{"formula": "ordered Rb2S0.5Se0.5(11-20) surface", "sg": "#166", "case": "5.5 Å slab", "xc": "PBEsol+D3", "theoretical band gap [eV]": 1.33}